wurtzite AlN (P63mc), Sc on Al's site next to interstitial N, charge 0, spin 1/2, about Cs symmetry, nucleus: N with 4 Al at 1.87 to 1.91 Å, 3.01 Å from the atom with the most spin, mean of 2 alike by DD-PBE0 on HSE06 geometries => ¹⁴N Fermi contact hyperfine constant 2.97 MHz, axial part b of the ¹⁴N hyperfine interaction (A∥ = a_iso + 2b) 0.72 MHz, ¹⁴N nuclear quadrupole coupling constant 0.26 MHz, spin density integrated over the atom's Voronoi cell 0.012 electrons
Zn_Cu substitutional defect at the Σ5(210)[001] STGB in fcc Cu, 0.14 nm² of GB area per Zn atom, stretched perpendicular to the GB plane at 0 K, in-plane lattice parameters fixed, bicrystal of 30 sites, 3.6 Å minimum width, GBs 12 Å apart, strain measured from the undoped bicrystal length, tension taken as positive by DFT (PBEsol) => σnn(ε = 18%) 18.7 GPa, σnn(ε = 19.5%) 19.0 GPa, σnn(ε = 20.25%) 18.9 GPa
bare (010) surface of NiSi (space group Pnma, b < a and b < c), O atom (bonded to C, and to Si of the surface) of intact adsorbed Cr(CO)6, coverage = 0.89/nm2 by RPBE ΔSCF on r2SCAN+rVV10 geometries (remark: its lab check passed, but had no case like this; the thin slab distorts; the surface is metastable, as it has a lower form; at best metastable, as a reacted form is lower) => O 1s core-level binding energy relative to EF (calibrated against one experimental peak) 531.29 eV
H-terminated Si(111) (one H per surface Si) after addition of 1.7 HF per nm², recoil ejection of Si(SiH)F2 from the surface, single trajectory, recoil energy 24.88 eV, whole Si(SiH)F2 group kicked along the outward surface normal, 3 Si–Si bonds to the surface, group's Si atom 2.98 Å below the topmost atom, 1.15 nm² cell, 0 K by r2SCAN molecular dynamics => normal component of the Si(SiH)F2 kinetic energy after 63.56 fs 6.39 eV, normal component of the Si(SiH)F2 kinetic energy after 74.91 fs 6.46 eV
amorphous Ga-Zn-O with Ga:Zn = 2:1, Zn atom (bonded to 4 O; to 5 O without the defect; 2.33 Å from the defect) at an O vacancy (charge 0; the missing O was bonded to 2 Ga and 2 Zn; nearest metals Zn at 2.1 Å, Ga at 2.2 Å, Ga at 2.2 Å, Zn at 2.3 Å and Ga at 3.5 Å) by LAK on r2SCAN geometries (remark: such values missed their lab check; a learned potential made the glass) => ⁶⁷Zn NQCC (C_Q) -24.3 MHz
the reaction Rh(MeCp)(chd)* → Rh(chd)* + (MeCp)* on Rh(111) precovered with 5.7 NH per nm², 1.57 nm² cell, chd: 1,3-cyclohexadiene by rev-vdW-DF2 (remark: this method missed its lab check on clean surfaces' barriers; the barrier may be far too high, as the path may not begin at the reactant's lowest pose; the clean surface's value is doubtful; DFT didn't follow the whole path; it binds differently on the clean surface) => difference in gas-referenced transition-state energy between the covered and clean surfaces (covered − clean) 1.67 eV
Ru2Al3 (I4/mmm, tetragonal), V_Ru–P complex, P coordinated by 4 Ru and 5 Al, one Al displaced from its site onto the Ru sublattice, vacancy formation energy included, P from PH3 with H2 as by-product, removed Ru referenced to elemental Ru by RPBE on rescaled r2SCAN geometries (remark: not checked against measurements) => E_sol (no ZPE) 0.92 eV, ΔE_sol (with r2SCAN ZPE correction) 0.75 eV
wet-etch cleavage of the Hf–O bond of Hf(OH)3–OZr(OH)3 (doped/mixed HfO2 cluster model) by HF(aq) with H3O⁺(aq), 3 additional explicit water molecules, 1 M preassociated etchant, incoming ligand binds to the metal first by PBE0-D3(BJ)/SMD//B3LYP-D4 (remark: this method missed its lab check; includes the metal's uptake of water; the metal may hold too few waters; forms with a further bridge, which can be much lower, were left out) => Gibbs free energy of association of the separated reactants into the reactant complex at 25 °C -124.1 kJ mol⁻¹, ΔG‡ of TS2 (2 H transfers) measured from the separated reactants at 25 °C -118.7 kJ mol⁻¹
Ta(CH3)3Cl2(ads) → Ta(CH3)3Cl(ads) + Cl(ads) on Al-terminated Al3Ta(110), C2H5-precovered at 5.0 nm⁻², 1.4 nm² surface supercell by RPBE//rev-vdW-DF2 (remark: the barrier may be too high, as the path starts above the reactants' lowest state; the layer rearranges into a higher form than its reference, and a lower one may exist; the reactant is unbound in this method, so this means little) => energy barrier for the surface reaction from the adsorbed initial state 1.75 eV
the reaction Cu(P(CH3)3)(acac)* → Cu(acac)* + P(CH3)3* on Al-terminated θ-CuAl2(001) precovered with 1.6 acac per nm², 1.83 nm² cell, acac: acetylacetonate by harmonic transition-state theory on rev-vdW-DF2 (remark: this method missed its lab check on clean surfaces' barriers; the surface itself rearranges; an adsorbed state may be short-lived; it may split as it lands; the saddle has no imaginary mode on a rigid slab; may be too fast, as any rise to the separated fragments isn't counted) => decadic logarithm of the forward rate coefficient in s⁻¹ at 200 °C 4.7, decadic logarithm of the forward rate coefficient in s⁻¹ at 300 °C 6.1, decadic logarithm of the forward rate coefficient in s⁻¹ at 400 °C 7.0
amorphous Ga2O3, O atom (neighbours Ga at 1.81 Å (which has 4 O), Ga at 1.94 Å (6 O), Ga at 2.00 Å (6 O)), defect-free, quenched sample 5, 1 eV broadening, energy scale calibrated to ZnO's measured peak by r2SCAN with half a core hole (remark: such values missed their lab check; a learned potential made the glass) => oxygen K-edge XAS onset (0.25 Mb cross-section threshold) 532.58 eV, spectral centroid Ec of the oxygen K-edge absorption in the range 528 to 548 eV 539.33 eV, 1st peak energy in O K-XANES (of 2 peaks) 534.5 eV, energy of the 2nd of 2 maxima in the oxygen K-edge X-ray absorption spectrum 539.8 eV
transition state of the gas-phase protolysis SiH(N(CH3)2)(NH2)2 + NH3 → Si(N(CH3)2)(NH2)3 + H2, singlet PES by ωB97X-D3(BJ) => d(Si–H) of the breaking bond 1.92 Å, MBO(Si–H) for the breaking bond 0.47, d(H–N) of the breaking bond 1.20 Å, MBO(H–N) for the breaking bond 0.50, Si-N distance (forming bond) 1.87 Å, Mayer bond order of the forming Si-N bond 0.73
gas-phase ion-pair formation e⁻ + HfF2(NMe2)2 → HfF2(NMe2)⁻ + NMe2⁺ (rearranged) + e⁻ by r2SCAN-D4//ωB97X-D3(BJ) (remark: not checked against measurements) => thermochemical threshold at 0 K 9.21 eV
gaseous TaCl5, name: tantalum pentachloride by G0W0@ωB97X-D3(BJ)//ωB97X-D3(BJ) (remark: not checked against measurements) => vertical ionization energy from occupied level 1 (counted from the HOMO, degenerate levels as one) 11.5 eV, vertical ionization energy from occupied level 2 (counted from the HOMO, degenerate levels as one) 11.9 eV, vertical ionization energy from occupied level 3 (counted from the HOMO, degenerate levels as one) 12.5 eV, vertical ionization energy from occupied level 4 (counted from the HOMO, degenerate levels as one) 13.3 eV, vertical ionization energy from occupied level 5 (counted from the HOMO, degenerate levels as one) 14.1 eV, vertical ionization energy from occupied level 6 (counted from the HOMO, degenerate levels as one) 14.4 eV
GaN(10-10), with one OH on each top Ga and one H on each top N, after adsorbing 4.1 HCl per nm², 0.99 nm² cell by r2SCAN+rVV10 (remark: a rebuilt layer, which a real surface needn't reach; from a provisional projection) => arithmetic mean of the Cl-Ga ICOHP over added Cl atoms bonded to 1 Ga -6.39 eV, mean Cl-Ga bond order (ICOBI) for added Cl bonded to 1 Ga 0.81
the aqueous oxidation of the Si-Si bond of SiF3-SiH3 (a cluster model of silicon) by ClO⁻, 3 further explicit waters, etchant at 1 mol/L, multistep oxidation by ωB97M-V/SMD//B3LYP-D4 (remark: this method missed its lab check; only the oxidant's O transfer was searched, and its Cl transfer may be much faster) => effective activation Gibbs energy at 25 °C (maximum rise above the lowest preceding minimum, reactants included) 60.2 kJ mol⁻¹, log10(k_Eyring/s⁻¹) per bond at 25 °C with 1 mol/L etchant 2.2
ordered Hf0.5Zr0.5O2 (Pc, monoclinic), carbon-on-oxygen substitution neighboring a silicon-on-hafnium substitution, polar orthorhombic phase, Hf and Zr in alternate (001) planes, charge +1, spin 1/2, on the O site with 2 Hf and 1 Zr at a mean 2.11 Å, about C1 symmetry, nucleus: C with 1 O at 1.44 Å, 1 Si at 1.85 Å and 1 Zr at 2.45 Å, part of the defect and with the most spin by r2SCAN on HSE06 geometries => spin density integrated over the atom's Voronoi cell 0.746 electrons
gas-phase ligand-transfer reaction leading from IrCl(CO)3 + Al(N(CH3)2)3 to Ir(N(CH3)2)(CO)3 + Al(N(CH3)2)2Cl by collision-limit rate theory on r2SCAN-D4//ωB97X-D3(BJ) (remark: not checked against measurements; no saddle was found, and the real rate may be far lower; the pair may be trapped as a complex) => upper bound on log10 k_HPL at 100 °C (k in cm³/molecule/s) -9.7, upper bound on log10 k_HPL at 200 °C (k in cm³/molecule/s) -9.6, upper bound on log10 k_HPL at 300 °C (k in cm³/molecule/s) -9.6, upper bound on log10 k_HPL at 400 °C (k in cm³/molecule/s) -9.6
Ca/Ti co-substituted wurtzite AlN with cation-site fractions of 16.7% Ca and 16.7% Ti, (0001)-oriented film at +3% epitaxial strain, biaxial, one Al32Ca8Ti8N48 special quasirandom structure, uniform switching through the hexagonal layered (h-BN-type) phase by DFT (PBEsol) (remark: not checked against measurements) => ferroelectric switching energy barrier 123.3 meV per formula unit, energy of the polarization-reversed state with respect to the starting state, for a fixed dopant arrangement -6.4 meV per formula unit, half the switched polarization along c 100.4 μC/cm²
interstitial Ge defect in the near-interface region of a HfO2/SiO2/Si0.75Ge0.25(001) stack with the Si0.75Ge0.25 strained to match Si, 7.0 Å into the Si0.75Ge0.25 from interface 4, the lower (001) face of Si0.75Ge0.25 against SiO2, bonded to 2 Ge + 4 Si at charge +2, bonded to 3 Si at charge -2 by HSE06 hybrid DFT (remark: one site in one model; this method missed its lab check) => U_eff (q = +1) -0.49 eV, U_eff (q = 0) 0.81 eV
bixbyite In2O3(111) with a bridging hydroxyl coverage of 3.4 OH/nm², reaction O-H* + (O)2InMe* → (O)3In* + CH4 (later ligand exchange; following O-H* + InMe3 → O-InMe2* + CH4 and then O-H* + O-InMe2* → (O)2InMe* + CH4; the grafted In is bonded to three O of the surface), surface cell area 1.78 nm² by rev-vdW-DF2//r2SCAN+rVV10 (remark: not checked against measurements; charge probably enters the slab's conduction band, so it's sensitive to the k-mesh and method; may be largely strain) => energy required to desorb the gaseous product 0.19 eV
loss of one O atom from adsorbed CCCHO to the Ir(100) surface, leaving CHCC* and O* by rev-vdW-DF2 => dTS(C-O), breaking bond 2.09 Å, transition-state imaginary-mode wavenumber with immobile slab atoms, sign dropped 342 cm⁻¹, transition-state net Bader charge of the adsorbate -1.11 e, ΔZPE‡ (forward) -0.06 eV
P substituting for W in free-standing monolayer 2H-WSe2 by r2SCAN+rVV10 (remark: such values missed their lab check) => (2-/-) CTL above the VBM 2.29 eV, (2-/-) CTL below the CBM -0.58 eV, CTL (-1/-2) w.r.t. vacuum -3.06 eV
ZrSiO4 (I4_1/amd, tetragonal), fluorine-on-oxygen substitution neighboring a nitrogen-on-oxygen substitution, charge -1, spin 1/2, about Cs symmetry, nucleus: O with 1 Si at 1.62 Å and 2 Zr at 2.14 to 2.27 Å, 2.27 Å from the atom with the most spin by r2SCAN on HSE06 geometries (remark: this charge is never the stable one; in a test radical the isotropic part was over 25% off the all-electron value) => ¹⁷O hyperfine coupling (Axx + Ayy + Azz)/3 0.83 MHz, anisotropic ¹⁷O hyperfine coupling constant b (A∥ = a + 2b) -0.39 MHz
β-Si3N4(0001) with 6.0 NH2 and 6.0 NH per nm², band of the antisymmetric deformation of CH3 bonded to N (mixed with the antisymmetric deformation of CH3 bonded to C; 2 modes per cell) at the reacting site after the step N-Hf(NH2)(NEtMe)2* + NH3 → N-Hf(NH2)2(NEtMe)* + HNEtMe (earlier: Hf(NEtMe)4 binds at N-H and loses NEtMe as HNEtMe, then NH3 replaces the grafted group's NEtMe with NH2, releasing HNEtMe), 1.5 nm² cell by DFT (PBEsol) (remark: not checked against measurements; the product may have lower forms; rough, from few k-points) => IIR per cell (in-plane, x + y) 3.1 km/mol
amorphous In-Ga oxide (In:Ga = 1:1), O atom (bonded to 2 In and 1 Ga at 1.81 to 2.23 Å), defect-free, quenched sample 8 by r2SCAN meta-GGA (remark: such values missed their lab check; a learned potential made the glass) => NQCC C_Q for ¹⁷O 4.08 MHz, quadrupole asymmetry parameter η 0.22
dissociation of adsorbed Si2H6 into adsorbed SiH3SiH2 and H on the Br-covered, Si-terminated TaSi2(10-12) surface (7.9 Br nm⁻²), 1.53 nm² surface supercell by harmonic transition-state theory on rev-vdW-DF2 (remark: this method missed its lab check on clean surfaces' barriers; the layer has a lower arrangement that the search missed; the saddle has no imaginary mode on a rigid slab; the surface itself rearranges; the layer rearranges into a higher form than its reference, and a lower one may exist; may include a further rebuilding of the surface; DFT didn't follow the whole path) => log₁₀ of the reaction probability per gas-surface collision at 300 °C, without blocking by the layer -11.3
In–P bond oxidation in In(OH)2(H2O)-PH2 (InP cluster model) by aqueous H2O2, 4 extra explicit H2O, [etchant] = 1 M, multistep oxidation, not the lowest path found by LC-ωPBE-D3(BJ)/SMD//B3LYP-D4 (remark: this method missed its lab check; the metal has fewer neighbors than in many solids, so may react far more easily than its film; the metal may hold too few waters; ωB97M-V's barriers on metals are below measured ones) => effective activation Gibbs energy at 25 °C (maximum rise above the lowest preceding minimum, reactants included) 139.2 kJ mol⁻¹
amorphous oxide with a metal composition of In:Ga:Zn = 1:3:2, Zn atom (neighbours O at 1.95, 1.97 and 2.01 Å; H at 1.72 Å; nearest metal Zn at 2.89 Å; 1.7 Å from the defect) at an O vacancy holding two H (charge 0; as two H on metals; the missing O was bonded to 1 Ga and 3 Zn; nearest metals Zn at 1.7 Å, Zn at 2.0 Å, Ga at 2.3 Å, Zn at 2.9 Å and Ga at 3.2 Å) by HSE06 on r2SCAN geometries (remark: such values missed their lab check; a learned potential made the glass) => ⁶⁷Zn NQCC (C_Q) -12.7 MHz, quadrupole asymmetry parameter η 0.12
a regular Si-O bond near the interface of SiO2 on relaxed Si0.25Ge0.75(001), 0.4 Å into the Si0.25Ge0.75 from interface 1, total charge 0, reaction: Si-O + H2 → Si-H + H-O by r2SCAN meta-GGA (remark: one path at one site in one model; the products have a lower arrangement; only H's modes are counted; not checked against measurements) => zero-point energy correction to the forward activation energy, with hydrogen -0.001 eV, ZPE(TS) − ZPE(initial state), D isotope -0.001 eV, ΔZPE of the reverse barrier with hydrogen -0.141 eV, ΔZPE‡_rev (D) -0.100 eV, reaction ZPE change, products minus reactants, with ¹H 0.140 eV, reaction ZPE change, products minus reactants, with D 0.099 eV
V2AlC (P6_3/mmc, hexagonal), osmium diffusion via vacancies, Al-site substitutional–vacancy pair, vacancy also on the Al site by optB86b-vdW on r2SCAN geometries (remark: the same calculation in r2SCAN missed its lab check; diffusion in real samples may be far faster) => activation energy for diffusion including the vacancy formation energy relative to bulk aluminum 4.14 eV
Hf (P6_3/mmc, hexagonal), interstitial fluorine (F_i) diffusion by r2SCAN+rVV10 on rescaled r2SCAN geometries (remark: not checked against measurements) => classical energy barrier to three-dimensional migration (no ZPE) 1.53 eV, 3D diffusion barrier with r2SCAN zero-point correction 1.53 eV